{"formula": "Ba2TaS4", "sg": "I4/mmm, no. 139", "xc": "r2SCAN+rVV10", "maximum on-site magnetic moment [μ_B]": 0.26, "J_s [T]": 0.00, "absolute value of the spin polarization at E_F [%]": 0.00, "magnetic energy difference ΔE = E_other − E_FM (lowest-energy other order) [meV per magnetic atom]": -23}
{"formula": "Al2TeSe4", "sg": "I4/m", "xc": "HSE06", "calculated direct gap E_g^dir [eV]": 2.68, "crystallographic density D_x [g/cc]": 4.38, "E_hull (compound itself excluded from the hull) [meV per atom]": 9}
{"formula": "Mn3O5(OH)", "sg": "Cm, no. 8", "xc": "r2SCAN", "G-modulus [GPa]": 70, "Young modulus [GPa]": 183}
{"formula": "Al5As3Se3 (121) surface", "sg": "Pmm2, no. 25", "xc": "r2SCAN+rVV10", "surface energy σ [J/m^2]": 0.92}
{"formula": "LaPtI", "sg": "P-3m1, no. 164", "xc": "HSE06, with r2SCAN's spin-orbit correction", "calculated band gap energy E_g of the photodiode material [eV]": 1.33}
{"formula": "ZrNb5C5", "sg": "C2/m", "xc": "r2SCAN", "mean interband contribution to Im ε between 800 and 2500 nm": 33.2, "mean absorption cross section per unit volume of a small sphere in water at wavelengths from 700 to 1350 nm [μm² per μm³]": 5.2, "mean absorption cross section per unit volume of a small sphere in water at wavelengths from 400 to 700 nm [μm² per μm³]": 13.4}
{"formula": "Rb3Ga2As2", "sg": "R-3m, no. 166", "xc": "r2SCAN", "hyperbolic bandwidth [eV]": 0.00, "chroma √(a*² + b*²)": 9, "L*": 49, "a* (+ red, − green)": 7, "b* color value (+ yellow, − blue)": -6, "lowest plasma energy ħω_p over all polarisations [eV]": 1.28}
{"formula": "La4P3Br", "sg": "Cmmm, no. 65", "xc": "r2SCAN", "formation enthalpy [eV/atom]": -1.86}
{"formula": "AgInGeSe4", "sg": "I-4", "xc": "r2SCAN", "formation enthalpy [eV/atom]": -0.45}
{"formula": "Zr4Cu3", "sg": "I4/mmm, no. 139", "xc": "r2SCAN", "magnetization M [μB/atom]": 0.00}
{"formula": "Hf4C3", "sg": "R-3m, no. 166", "xc": "r2SCAN", "formation enthalpy [eV/atom]": -0.96}
{"formula": "LaGaSe2", "sg": "Pm, no. 6", "xc": "perturbation theory (r2SCAN)", "AMSET input high-frequency relative permittivity": 11.5}